r2SCAN + harmonic transition-state theory predicts that a near-interface O vacancy in interface model 3 of SiO2 on Si(001) (0.1 Å into the amorphous SiO2 from interface 1, total charge +1, reaction: Si-H-Si → Si-Si + H on a nearby anion) (remark: one path at one site in one model; more than one step, with one saddle converged; only H's modes are counted; no tunnelling; not checked against measurements) has a forward kinetic isotope effect, k_H/k_D, at 125 °C of 2.4, a forward kinetic isotope effect, k_H/k_D, at 400 °C of 1.8, a deuterium kinetic isotope effect (k_H/k_D) for the backward reaction at 125 °C of 5.0 and a deuterium kinetic isotope effect (k_H/k_D) for the backward reaction at 400 °C of 2.6.

r2SCAN + harmonic transition-state theory gives a near-interface Ge dangling bond backed by three O, GeO2 on Ge(001) (3.7 Å into the amorphous GeO2 from interface 2, total charge 0, reaction: Ge• + HF → Ge-F + H) (remark: one path at one site in one model; only H's modes are counted; no tunnelling; not checked against measurements) a forward kinetic isotope effect, k_H/k_D, at 125 °C of 5.1, a forward kinetic isotope effect, k_H/k_D, at 400 °C of 2.5, a deuterium kinetic isotope effect (k_H/k_D) for the backward reaction at 125 °C of 1.3 and a deuterium kinetic isotope effect (k_H/k_D) for the backward reaction at 400 °C of 1.4.

r2SCAN+rVV10 + harmonic transition-state theory gives an unbroken Al-O bond near the interface between amorphous Al2O3 and a single MoS2 layer (2.1 Å into the amorphous Al2O3 from interface 1, total charge 0, reaction: among the atoms of Al-O + HF, a step that breaks Al-O, Al-O, Al-O and O-H and forms Al-O, Al-O and O-H) (remark: one path at one site in one model; a more direct path may be much lower; may include a change elsewhere in the stack; only H's modes are counted; no tunnelling; not checked against measurements) a forward kinetic isotope effect, k_H/k_D, at 125 °C of 1.4, a forward kinetic isotope effect, k_H/k_D, at 400 °C of 1.3, a deuterium kinetic isotope effect (k_H/k_D) for the backward reaction at 125 °C of 1.3 and a deuterium kinetic isotope effect (k_H/k_D) for the backward reaction at 400 °C of 1.2.

r2SCAN + harmonic transition-state theory gives a normally bonded Si-N pair near the polar-face 4H-SiC/nitrided SiO2 interface (1.6 Å into the amorphous SiO2 from interface 1, the Si face, (0001), of 4H-SiC against nitrided SiO2, total charge 0, reaction: Si-N + HF → Si-F + H-N) (remark: one path at one site in one model; may include a change elsewhere in the stack; only H's modes are counted; no tunnelling; not checked against measurements) a forward kinetic isotope effect, k_H/k_D, at 125 °C of 3.4, a forward kinetic isotope effect, k_H/k_D, at 400 °C of 2.3, a deuterium kinetic isotope effect (k_H/k_D) for the backward reaction at 125 °C of 3.9 and a deuterium kinetic isotope effect (k_H/k_D) for the backward reaction at 400 °C of 2.4.

r2SCAN + harmonic transition-state theory gives V_O near the Al2O3/Ge(001) interface (2.5 Å into the amorphous Al2O3 from interface 1, the upper (001) face of Ge against Al2O3, total charge +1, reaction: H in the O vacancy → the vacancy + H on a nearby anion) (remark: one path at one site in one model; more than one step, with one saddle converged; only H's modes are counted, with one too many at the saddle; no tunnelling; not checked against measurements) a forward kinetic isotope effect, k_H/k_D, at 125 °C of 0.6, a forward kinetic isotope effect, k_H/k_D, at 400 °C of 0.8, a deuterium kinetic isotope effect (k_H/k_D) for the backward reaction at 125 °C of 1.5 and a deuterium kinetic isotope effect (k_H/k_D) for the backward reaction at 400 °C of 1.3.